1. Mo(110) surface reaction step Zn(C2H5)(s) + MoO2I2(s) → Zn(C2H5)I(s) + MoO2I(s), with (s) denoting an adsorbed surface species: optB88-vdW//rev-vdW-DF2 (remark: the same calculation in rev-vdW-DF2 missed its lab check; close to its periodic image, so may depend on the cell's size; no saddle, and the path may rise further; a reactant or product has no intact minimum) energy of the proposed path's top above the separately adsorbed reactants 0.61 eV